DFT results

| Crystal | System | Functional | Remark | Result |
|---|---|---|---|---|
| the aqueous cleavage of the Sn-O bond of SnF3-OSi(OH)3 (a cluster model of a silicate of Sn) by H2O2 (keeping its O-O bond) | 3 further explicit waters, etchant at 1 mol/L, a path on which the metal first binds the new group | ωB97M-V/SMD//B3LYP-D4 | this method missed its lab check; includes the metal's uptake of water; the metal may hold too few waters; forms with a further bridge, which can be much lower, were left out | Gibbs free energy of the reactant complex relative to the separated reactants at 25 °C -110.2 kJ/mol; relative Gibbs energy of TS1 (Sn-O formation, 25 °C, separated reactants taken as zero) -67.5 kJ/mol; G(first intermediate) − G(separated reactants) at 25 °C (intermediate with the bond intact and a new non-water group on the metal) -102.0 kJ/mol; Gibbs free energy of TS2 (2 H transfers) relative to the separated reactants at 25 °C -85.1 kJ/mol; Gibbs free energy of the second intermediate (bond intact, new non-water ligand on the metal) relative to the separated reactants at 25 °C -93.2 kJ/mol; Gibbs free energy of TS3 (Sn-O bond cleavage) relative to the separated reactants at 25 °C -49.5 kJ/mol |
| aqueous cleavage of the Si-H bond of Si(OH)-H on an edge of a ten-atom cage cut from silicon and capped with H, as on a (100) face (a cluster model of silicon) by HF with H3O⁺ | associative mechanism, 3 additional explicit waters, preformed etchant complex at 1 mol/L | ωB97M-V/C-PCM//B3LYP-D4 | this method missed its lab check | Gibbs free energy of the reactant complex relative to the separated reactants at 25 °C 25.0 kJ/mol; G(TS1) − G(separated reactants) for Si–F bond formation with H transfer at 25 °C 41.8 kJ/mol; relative Gibbs energy of the intermediate adduct (25 °C, separated reactants taken as zero) 47.3 kJ/mol; Gibbs free energy of TS2 (Si–H cleavage and 2 H transfers) relative to the separated reactants at 25 °C 87.6 kJ/mol; relative free energy of the product complex (PC) at 25 °C, with the sum of the isolated reactants set to zero -70.1 kJ/mol |
| aqueous-phase hydrolysis of the Zr-O linkage by water in the Zr(OH)3-OZr(OH)3 cluster representing ZrO2 | hydrolytic cleavage in neat water with 3 additional explicit waters | ωB97M-V/C-PCM//B3LYP-D4 | this method missed its lab check; includes the metal's uptake of water; the metal may hold too few waters; forms with a further bridge, which can be much lower, were left out | Gibbs free energy of the reactant complex relative to the separated reactants at 25 °C -132.0 kJ/mol; activation free energy ΔG‡ for breaking the Zr-O bond at 25 °C (referenced to infinitely separated reactants) -73.4 kJ/mol; relative free energy of the product complex (PC) at 25 °C, with the sum of the isolated reactants set to zero -84.5 kJ/mol |
| the aqueous cleavage of the Sn-O bond of Sn(CH3)(OH)2-OSn(OH)2CH3 (a cluster model of a tin-oxo resist) by HF | 3 further explicit waters, etchant at 1 mol/L, a path on which the metal first binds the new group | LC-ωPBE-D3(BJ)/SMD//B3LYP-D4 | this method missed its lab check; includes the metal's uptake of water; the metal may hold too few waters; forms with a further bridge, which can be much lower, were left out | Gibbs free energy of the reactant complex relative to the separated reactants at 25 °C -20.1 kJ/mol; relative Gibbs energy ΔG of the intermediate (bond uncleaved, incoming non-water group bound to the metal, 25 °C, separated reactants as zero) -48.1 kJ/mol; Gibbs free energy of TS2 (Sn–O bond cleavage) relative to the separated reactants at 25 °C -21.9 kJ/mol; relative free energy of the product complex (PC) at 25 °C, with the sum of the isolated reactants set to zero -33.3 kJ/mol |
| Si–C bond cleavage in the low-k organosilicate cluster model Si(OH)F2–CH3 by F⁻ with NH4⁺ in aqueous solution | associative mechanism, 3 additional explicit waters, preformed etchant complex at 1 mol/L | ωB97M-V/C-PCM//B3LYP-D4 | this method missed its lab check | Gibbs free energy of the reactant complex relative to the separated reactants at 25 °C 13.8 kJ/mol; relative Gibbs energy of TS1 (Si-F formation, 25 °C, separated reactants taken as zero) 32.6 kJ/mol; Gibbs free energy of the first intermediate (adduct) relative to the separated reactants at 25 °C 10.8 kJ/mol; TS2 free energy at 25 °C referenced to infinitely separated reactants (Si-O bond forming, 2 H transfers) 137.6 kJ/mol; relative free energy at 25 °C of the adduct formed as the second intermediate, with the sum of the isolated reactants set to zero 124.7 kJ/mol; Gibbs energy ΔG of transition state 3 (involving 2 hydrogen transfers) at 25 °C referenced to the reactants at infinite separation 135.0 kJ/mol |
| cleavage of the B–N bond between B(NH2)2 and NHB(NH2)2 by HF2⁻ (aq), cluster model of BN | 3 additional explicit H₂O, etchant at 1 mol L⁻¹, associative reaction path | LC-ωPBE-D3(BJ)/SMD//B3LYP-D4 | this method missed its lab check | Gibbs free energy of the reactant complex relative to the separated reactants at 25 °C 33.8 kJ/mol; relative Gibbs energy of TS1 (B-F formation, 25 °C, separated reactants taken as zero) 63.2 kJ/mol; Gibbs free energy of the first intermediate (adduct) relative to the separated reactants at 25 °C 1.9 kJ/mol; relative free energy at 25 °C of the adduct formed as the second intermediate, with the sum of the isolated reactants set to zero 50.3 kJ/mol; free energy of adduct intermediate IM3 with respect to the isolated reactants at 25 °C 30.7 kJ/mol; Gibbs free energy of the fourth transition state (B-N bond cleavage) relative to the separated reactants at 25 °C 51.5 kJ/mol |
| aqueous-phase hydrolysis of the Ge-Si linkage by water in the GeH2(SiH3)-SiH3 cluster representing SiGe | no additional explicit waters, 1 M etchant, direct pathway without adduct formation | PBE0-D3(BJ)/SMD//B3LYP-D4 | this method missed its lab check | Gibbs free energy of the reactant complex relative to the separated reactants at 25 °C 8.7 kJ/mol; ΔG‡ relative to separated reactants (Ge-O forming, Ge-Si breaking, H transfer, 25 °C) 209.9 kJ/mol; relative free energy of the product complex (PC) at 25 °C, with the sum of the isolated reactants set to zero 34.3 kJ/mol |
| H3PO4-assisted hydrolysis of the Ge–H bond in GeH3-H in aqueous solution | direct mechanism with no adduct intermediate, 3 additional explicit waters, etchant concentration 1 mol/L | LC-ωPBE-D3(BJ)/SMD//B3LYP-D4 | this method missed its lab check | Gibbs free energy of the reactant complex relative to the separated reactants at 25 °C 31.3 kJ/mol; ΔG‡ vs. separated reactants (Ge–O formation, Ge–H cleavage, 2 H transfers, 25 °C) 162.8 kJ/mol; relative free energy of the product complex (PC) at 25 °C, with the sum of the isolated reactants set to zero 22.5 kJ/mol |